DFT results

Compound, System, Method, Remark, Result
amorphous Al2O3 with 7.2 OH/nm², "reaction O-H* + MoOF4 → O-MoOF3* + HF at a full inhibitor layer of aniline (bound by aniline + OH* → C6H6N* + H2O; 4.5 per nm²), 1.11 nm² cell, gas at 10 Pa", transition-state theory on r2SCAN+rVV10, "not checked against measurements; from a constrained structure, not a true saddle; includes a rearrangement of the surface; one patch of a glass that a learned potential made; other bonds change too; the slab has a lower form; the true top may be higher; with estimated vibrations", "log10 of net reaction events per site per second at 250 °C, disregarding competing reactions -13.0; log10 of net reaction events per site per second at 400 °C, disregarding competing reactions -10.3; log10 of net reaction events per site per second at 550 °C, disregarding competing reactions -8.5"
amorphous Si3N4 with 4.3 NH2 and 4.3 NH per nm², "reaction [C2H3O2]* + HfCp2Cl2 → Cl* + [C2H3O2]Hf(C5H5)2Cl (HfCp2Cl2 = dichlorobis(cyclopentadienyl)hafnium) at a full inhibitor layer of acetic acid (bound by AcOH + NH2* → C2H3O2* + NH3; 4.3 per nm²), less one molecule per cell,, 1.16 nm² cell, gas at 10 Pa", transition-state theory on r2SCAN+rVV10, not checked against measurements; its edge-sharing tetrahedra may be unusually reactive; one patch of a glass that a learned potential made; the slab has a lower form; with estimated vibrations, "log10 of net reaction events per site per second at 150 °C, disregarding competing reactions -22.0; log10 of net reaction events per site per second at 250 °C, disregarding competing reactions -18.3; log10 of net reaction events per site per second at 350 °C, disregarding competing reactions -15.8"
bare TiSi2 (C54) (001), "reaction MoO2Cl2 → MoO2Cl* + Cl* at a full inhibitor layer of acetylacetone (enol) (bound by Hacac → C5H7O2* + H*; 2.6 per nm²), 1.57 nm² cell, gas at 10 Pa", transition-state theory on optB88-vdW//r2SCAN+rVV10, "not checked against measurements; from a constrained structure, not a true saddle; other bonds change too; the adsorbed precursor is ionized, so this holds only at about one per cell; the inhibitors move aside, over an unknown barrier; the product can fall back, so it assumes a further step that takes 1 s; the slab has a lower form; the top may be a constrained point on the way into the layer; with estimated vibrations", "log10 of net reaction events per site per second at 250 °C, disregarding competing reactions 1.0; log10 of net reaction events per site per second at 400 °C, disregarding competing reactions -2.4; log10 of net reaction events per site per second at 550 °C, disregarding competing reactions -4.5"
"Cu2O(100) with a bridging OH density of 5.6 nm⁻², as a model of the native oxide on Cu", "reaction O-H* + Mo(cht)(CO)3 → O-Mo(CO)3(cht·H)* (Mo(cht)(CO)3 = tricarbonyl(cycloheptatriene)molybdenum), 1.43 nm² cell, gas at 10 Pa", transition-state theory on HSE06-D3(BJ)//r2SCAN+rVV10, "r2SCAN+rVV10 missed its lab check on sticking probabilities; a higher saddle may lie on the way; the product can fall back, so it assumes a further step that takes 1 s; with estimated vibrations", "log10 of net reaction events per site per second at 150 °C, disregarding competing reactions -9.7; log10 of net reaction events per site per second at 250 °C, disregarding competing reactions -10.8; log10 of net reaction events per site per second at 350 °C, disregarding competing reactions -11.5; log10 of net reaction events per site per second at 450 °C, disregarding competing reactions -12.0"
methyl-functionalized amorphous SiO2 (model of SiOCH) with 2.8 Si-CH3/nm² and 1.4 OH/nm², "reaction PH3 → PH2* + H* (with the H going to the surface's O, opening one of the surface's Si-O bonds), 1.45 nm² cell, gas at 10 Pa", transition-state theory on HSE06-D3(BJ)//r2SCAN+rVV10, "r2SCAN+rVV10 missed its lab check on sticking probabilities; a lower path may exist; one patch of a glass that a learned potential made; the product can fall back, so it assumes a further step that takes 1 s; the slab may have a lower form; with estimated vibrations", "log10 of net reaction events per site per second at 150 °C, disregarding competing reactions -28.1; log10 of net reaction events per site per second at 250 °C, disregarding competing reactions -25.2; log10 of net reaction events per site per second at 350 °C, disregarding competing reactions -23.2; log10 of net reaction events per site per second at 450 °C, disregarding competing reactions -21.8"
amorphous HfO2 with 6.7 OH per nm², "reaction O-H* + HfCp(NMe2)3 → O-Hf(C5H5)(NMe2)2* + HNMe2 (HfCp(NMe2)3 = (cyclopentadienyl)tris(dimethylamido)hafnium) at a full inhibitor layer of trichloro(propyl)silane (bound by Si(nPr)Cl3 + H* → SiC3H7Cl2* + HCl; 2.5 per nm²), 1.19 nm² cell, gas at 10 Pa", transition-state theory on r2SCAN+rVV10, not checked against measurements; a higher saddle may lie on the way; a spectator ligand has slipped on or left its metal; an unconfirmed saddle; one patch of a glass that a learned potential made; with estimated vibrations, "log10 of net reaction events per site per second at 150 °C, disregarding competing reactions -30.7; log10 of net reaction events per site per second at 250 °C, disregarding competing reactions -26.2; log10 of net reaction events per site per second at 350 °C, disregarding competing reactions -23.2"
bare W(110) surface, "reaction Ru(EtCp)2 → C14H17Ru* + H* (by C-H scission; Ru(EtCp)2 = bis(ethylcyclopentadienyl)ruthenium) at a full inhibitor layer of butanethiol (bound by BuSH → C4H9* + S* + ½ H2; 2.7 per nm²), 1.48 nm² cell, gas at 10 Pa", transition-state theory on optB88-vdW//r2SCAN+rVV10, "not checked against measurements; an unconfirmed saddle; assumes that the H is carried off; the inhibitors move aside, over an unknown barrier; with estimated vibrations", "log10 of net reaction events per site per second at 150 °C, disregarding competing reactions -3.7; log10 of net reaction events per site per second at 250 °C, disregarding competing reactions -3.3; log10 of net reaction events per site per second at 350 °C, disregarding competing reactions -3.1"
clean TiN(100), "reaction [C5H7O2]* + Zr(NMe2)4 → NMe2* + [C5H7O2]Zr(NMe2)3* (Zr(NMe2)4 = tetrakis(dimethylamido)zirconium) at a full inhibitor layer of acetylacetone (enol) (bound by Hacac → C5H7O2* + ½ H2; 3.4 per nm²), less one molecule per cell,, 1.78 nm² cell, gas at 10 Pa", transition-state theory on rev-vdW-DF2//r2SCAN+rVV10, "not checked against measurements; other bonds change too; the product can fall back, so it assumes a further step that takes 1 s; with estimated vibrations", "log10 of net reaction events per site per second at 150 °C, disregarding competing reactions -21.5; log10 of net reaction events per site per second at 250 °C, disregarding competing reactions -21.1; log10 of net reaction events per site per second at 350 °C, disregarding competing reactions -21.1"
bare Mo(110), "reaction CH3S* + H2 → MeSH + H* at a full inhibitor layer of methanethiol (bound by MeSH → CH3S* + ½ H2; 7.8 per nm²), 1.54 nm² cell, gas at 10 Pa", transition-state theory on rev-vdW-DF2//r2SCAN+rVV10, r2SCAN+rVV10 missed its lab check on layers' densities and losses; the loss may only thin the layer, "log10 of net reaction events per site per second at 150 °C, disregarding competing reactions -9.7; log10 of net reaction events per site per second at 250 °C, disregarding competing reactions -7.5; log10 of net reaction events per site per second at 350 °C, disregarding competing reactions -5.9; log10 of net reaction events per site per second at 450 °C, disregarding competing reactions -4.8"
bare Ru(0001) surface, "reaction HfI4 → HfI3* + I* at a full inhibitor layer of aniline (bound by aniline → C6H6N* + ½ H2; 1.9 per nm²), 1.57 nm² cell, gas at 10 Pa", transition-state theory on r2SCAN+rVV10, "not checked against measurements; an unconfirmed saddle; the inhibitors move aside, over an unknown barrier; with estimated vibrations", "log10 of net reaction events per site per second at 150 °C, disregarding competing reactions 4.0; log10 of net reaction events per site per second at 250 °C, disregarding competing reactions 3.9; log10 of net reaction events per site per second at 350 °C, disregarding competing reactions 3.9"
amorphous MoO3 with 4.1 OH per nm² (a model of molybdenum's native oxide), "reaction O-H* + Ru(tmm)(CO)3 → O-Ru(CO)3(tmm·H)* (Ru(tmm)(CO)3 = tricarbonyl(trimethylenemethane)ruthenium) at a full inhibitor layer of (dimethylamino)trimethylsilane (bound by SiMe3(NMe2) + H* → SiC3H9* + C2H7N; 2.7 per nm²), less one molecule per cell,, 1.46 nm² cell, gas at 10 Pa", transition-state theory on rev-vdW-DF2//r2SCAN+rVV10, "not checked against measurements; a structure isn't fully relaxed; from a constrained structure, not a true saddle; one patch of a glass that a learned potential made; the product can fall back, so it assumes a further step that takes 1 s; with estimated vibrations", "log10 of net reaction events per site per second at 150 °C, disregarding competing reactions -5.6; log10 of net reaction events per site per second at 250 °C, disregarding competing reactions -7.1; log10 of net reaction events per site per second at 350 °C, disregarding competing reactions -8.1"
"amorphous Ta2O5 with 4.7 OH per nm², carrying the product of O-H* + Ru(dmbd)(CO)3 → O-Ru(CO)3(dmbd·H)*", "reaction Ru(CO)3(dmbd·H)* + H2 → RuH(CO)3(dmbd·H)* + H* (with that H on an atom that held the fragment), 1.27 nm² cell, gas at 10 Pa", transition-state theory on HSE06-D3(BJ)//r2SCAN+rVV10, "not checked against measurements; a by-product's leaving isn't counted; a product has no bond to the surface, and might desorb; one patch of a glass that a learned potential made; other bonds change too; the precursor's own reaction is doubtful; the product can fall back, so it assumes a further step that takes 1 s; the saddle may be that of another motion; the slab has a lower form; with estimated vibrations", "log10 of net reaction events per site per second at 150 °C, disregarding competing reactions -8.5; log10 of net reaction events per site per second at 250 °C, disregarding competing reactions -8.9; log10 of net reaction events per site per second at 350 °C, disregarding competing reactions -9.3; log10 of net reaction events per site per second at 450 °C, disregarding competing reactions -9.6"
"(0001) surface of wurtzite CoO bearing 5.7 bridging OH groups per square nanometre, representing cobalt native oxide", "reaction C5H7O2* + H2 → Hacac + H* at a full inhibitor layer of acetylacetone (enol) (bound by Hacac + OH* → C5H7O2* + H2O; 2.8 per nm²), 1.40 nm² cell, gas at 10 Pa", transition-state theory on optB88-vdW//r2SCAN+rVV10, r2SCAN+rVV10 missed its lab check on layers' densities and losses; a higher saddle may lie on the way; this method nearly closes the oxide's gap, "log10 of net reaction events per site per second at 150 °C, disregarding competing reactions -13.1; log10 of net reaction events per site per second at 250 °C, disregarding competing reactions -9.1; log10 of net reaction events per site per second at 350 °C, disregarding competing reactions -6.6; log10 of net reaction events per site per second at 450 °C, disregarding competing reactions -5.1"
bare Pt(111), "reaction MoO2Cl2 → MoO2Cl* + Cl* at a full inhibitor layer of ethanol (bound by EtOH → C2H5O* + ½ H2; 4.2 per nm²), less one molecule per cell,, 1.67 nm² cell, gas at 10 Pa", transition-state theory on optB88-vdW//r2SCAN+rVV10, "not checked against measurements; a lower path may exist; from a constrained structure, not a true saddle; the product can fall back, so it assumes a further step that takes 1 s; the top may be a constrained point on the way into the layer; with estimated vibrations", "log10 of net reaction events per site per second at 250 °C, disregarding competing reactions -4.9; log10 of net reaction events per site per second at 400 °C, disregarding competing reactions -6.7; log10 of net reaction events per site per second at 550 °C, disregarding competing reactions -7.8"